First-principles data

compound & space group & functional & remark & result \\
\hline
Ni₃O₈ & R-3 & DFT-r2SCAN & - & average spin moment ms per Ni site including the moments it induces 1.41 Bohr magnetons \\
BaSm2NiO5 & Immm & DFT-r2SCAN & - & average spin moment ms per Ni site including the moments it induces 1.91 Bohr magnetons \\
VRh4Zn3 & Pmmm & DFT-r2SCAN & - & average spin moment ms per V site including the moments it induces 0.36 Bohr magnetons \\
Ba2MgAlSi2 & Ibam & DFT-r2SCAN & - & average spin moment ms per Ba site including the moments it induces 0.33 Bohr magnetons \\
TlMgCrF6 & Ima2 & r²SCAN+U & - & average spin moment ms per Cr site including the moments it induces 3 Bohr magnetons \\
Ir₃O₈Ru & Immm & DFT-r2SCAN & - & average spin moment ms per Ru site including the moments it induces 0.40 Bohr magnetons \\
BiFeIrO₆ & P-31c & DFT-r2SCAN & - & average spin moment ms per Fe site including the moments it induces 5.56 Bohr magnetons \\
CaCl₁₂Cs₄Mn₃ & Im-3m & r²SCAN+U+rVV10 & - & average spin moment ms per Mn site including the moments it induces 5 Bohr magnetons \\
CrO₄P & Pnma & r²SCAN+U & Some of its fitted couplings may be false, so none of these values can be relied on & average spin moment ms per Cr site including the moments it induces 3 Bohr magnetons \\
ZnGe2VO6 & P21/c & DFT-r2SCAN & - & average spin moment ms per V site including the moments it induces 2.91 Bohr magnetons \\
GdNi2O4 & Fd-3m & DFT-r2SCAN & - & average spin moment ms per Gd site including the moments it induces 7 Bohr magnetons; average spin moment ms per Ni site including the moments it induces 1.49 Bohr magnetons \\
FeMo₂Nb₃ & Cmmm & DFT-r2SCAN & - & average spin moment ms per Fe site including the moments it induces 1.36 Bohr magnetons \\